DFT results

crystal, space group, system, functional, result
Na4CuTl3, "P-4m2, no. 115", -, PET-OMAD-S (machine-learned potential), polycrystalline shear modulus in the Voigt-Reuss-Hill approximation 8.45 GPa; Hill-averaged Young's modulus 22.79 GPa; stiffness matrix element C11 39.29 GPa; stiffness matrix element C12 14.40 GPa; stiffness matrix element C13 22.90 GPa; stiffness matrix element C33 28.21 GPa
Sb3InO4S2, "Amm2, no. 38", at p = 8 GPa, revPBE, mean density of states in a window of roughly ±0.2 eV centred on EF 0.052 states/eV per atom